We ran r²SCAN on KNb(CN)3 (space group P-3m1) and found that its net moment is 0.00 μB per atom.